Crystal	Space group	Case	Theory	Remark	Binding energy to the dislocation (positive = attractive) for a mid-gap Fermi level, charge state +1 at the core and +2 in the bulk [eV]	Dislocation binding energy of the defect with charge +2, positive if attractive [eV]	Dislocation binding energy of the defect with charge +1, positive if attractive [eV]	Dislocation binding energy of the defect with charge 0, positive if attractive [eV]
cubic Si	Fd-3m, #227	Te on Si's site at the Frank partial of interstitial type, Burgers vector 1/3⟨111⟩, line along ⟨110⟩, fault plane (111), core structure: 5/7 ring, with every atom fourfold, one defect per 15.4 Å of line	r²SCAN	this method missed its lab check	1.07	0.71	1.11	1.42